Calculated properties

* PdCu5Zn6 [Cmmm, orthorhombic]: GGA-PBEsol bulk modulus 141 GPa
* B5As3Sb2(100) slab [C2, monoclinic], film 15.7 angstroms in thickness: TM ionization potential 5.29 eV
* Ni6Zn2Ge [P-62m]: PBEsol+DMFT largest lasting moment of a d shell in the paramagnet 0.132 μB, largest instantaneous moment of a d shell 0.977 μB, mass enhancement of the quasiparticles 1.579
* RbLi2BiCl6(11-20) slab [R-3, rhombohedral], film 9.9 angstroms in thickness: LDA (remark: doubtful: the cell's symmetry or starting geometry may have kept it from a lower structure) ionization potential 7.19 eV
* FeIr2(001) slab [C2/m, monoclinic], film 12.1 angstroms in thickness: MACE-MPA-0 (machine-learned potential) (remark: not the ground state) surface energy 2.70 J/m2
* SrRh2P2 [P3221, trigonal], Ir-on-Rh substitution (site 2 of 2), substituted fraction x = 1/12: r²SCAN computed gap between filled and empty levels 0.199 eV
* CaCuBi [P4/nmm], (001) surface, 13.8 Å film: HSE12s (remark: doubtful: it includes the strain energy of another functional's geometry) surface energy 0.36 J/m2
* Ti2Sn [P63/mmc], Ag substituting for Sn, 1 in 12: PET-OMat-S (machine-learned potential) substitution energy 1.32 eV
* Mo2S3Te, sheet: HISS (remark: doubtful) ionization potential 6.68 eV
* HSbS2 [P-1, triclinic], neutral H monovacancy, 32-atom simulation cell, with respect to the elemental phases: HSE06+D3(BJ) (remark: doubtful: it includes the strain energy of another functional's geometry) formation energy 1.24 eV
* Ca2Rh [I4/mcm, tetragonal], neutral Ca monovacancy, simulation box of 24 atoms: r²SCAN density of states within about 0.4 eV of the Fermi level 0.573 states/eV per atom
* Y12In3Al [P4/mmm, tetragonal], Tl-on-In substitution (site 2 of 2), substituted fraction x = 1/6: HSE (remark: doubtful: it includes the strain energy of another functional's geometry) substitution energy 0.34 eV
* Sc2V3O8 [C2/m, monoclinic], F-on-O substitution (next to 1 Sc and 2 V), substituted fraction x = 1/16: GGA-PBEsol density of states within about 0.4 eV of the Fermi level 0.477 states/eV per atom, spin polarisation near the Fermi level 64.11 %, net spin moment of the cell 10.61 μB, largest spin moment on one atom 1.410 μB
* Sc3InC [R-3m, rhombohedral], B-on-C substitution, substituted fraction x = 1/7: GGA-PBEsol density of states within about 0.4 eV of the Fermi level 0.560 states/eV per atom
* lanthanum pyrosilicate (La2Si2O7) [C2/m, monoclinic]: GGA-PBEsol (remark: doubtful) hole mass (harmonic mean over directions) 1.267 m_e
* strontium hafnium oxide (SrHfO3) [Cmcm, orthorhombic], Mg-on-Sr substitution (4-fold site), Mg doping level: 12.5%: HSE computed widest gap near the Fermi level 5.731 eV, computed gap between filled and empty levels 5.731 eV [experimental value: undoped SrHfO3 (cubic perovskite, Pm-3m): band gap = 6.1 eV]
* BaNi2Ge [R-3m, rhombohedral], Ag-on-Ni substitution, substituted fraction x = 1/16: r²SCAN lattice constant a 4.153 Å, lattice constant c 16.71 Å, mean distance from the doped site to its 6 nearest neighbours 2.603 Å, change in volume per atom 1.694 %
* Ti3MoC4(11-20) slab [R-3m, rhombohedral], film 6.1 angstroms in thickness: GGA-PBEsol surface energy 3.57 J/m2
* Fe6BGe2 [P-62m, hexagonal], neutral Fe monovacancy (13-fold site), simulation box of 27 atoms: GGA-PBEsol density of states within about 0.4 eV of the Fermi level 0.694 states/eV per atom, spin polarisation near the Fermi level -37.93 %, net spin moment of the cell 34.23 μB, largest spin moment on one atom 2.271 μB
* MoCo3(100) slab [Pmmn, orthorhombic], film 4.0 angstroms in thickness: optPBE-vdW magnetic moment 0.63 μB/atom
* barium hydride nitride (Ba2NH) [P-3m1, trigonal], (11-20) facet, film 9.6 angstroms in thickness: GGA-PBEsol ionization potential 1.99 eV
* Pb5SnS2Te4 [Pm], neutral S-on-Te antisite (site 1 of 4), 24-atom cell: r²SCAN mean outward shift of the defect site's first shell of neighbours -0.134 Å, largest shift of a host atom 0.253 Å
* YbPdPt4 [Cmmm]: LAK (remark: doubtful: it includes the strain energy of another functional's geometry) energy of mixing from YbPt5 and YbPd5 in the P6/mmm structure 9.432 meV/atom
* NbMo4WCN5 [Pm, monoclinic]: r²SCAN formation energy -0.53 eV/atom
* CsVSSe2 [P-1], (100) surface, 10.9 Å film: r²SCAN+rVV10 magnetic moment 0.20 μB/atom
* InSnI3 [C2/m, monoclinic]: PET-OMAD-S+D3(BJ) (machine-learned potential) (remark: doubtful: it relaxed to a cell whose proportions differ from the given one's by over 8%) volume 35.2 Å³/atom
* Ru2GeSn [P4/mmm, tetragonal], neutral Ru-on-Sn antisite defect, 32-atom simulation cell, with respect to the elemental phases: LDA (remark: doubtful: it includes the strain energy of another functional's geometry) formation energy 1.73 eV
* In2Al3P4Sb(11-20) slab [R3m, rhombohedral], film 8.2 angstroms in thickness: sX-LDA computed band gap 1.34 eV
* L12 Co3Pd: PBEsol+SOC density of states within about 0.2 eV of the Fermi level 1.136 states/eV per atom, largest spin moment on one atom 1.777 μB, largest orbital moment on one atom, in size 0.089 μB
* CaIrFeGe2(100) slab [I-4m2, tetragonal], film 6.1 angstroms in thickness: HSE computed band gap 0.00 eV
* Li2TlI2Cl [I-42m, tetragonal]: r²SCAN volume 31.0 Å³/atom
* InGaSe2 [P3m1, trigonal]: vdW-DF-cx volume 27.8 Å³/atom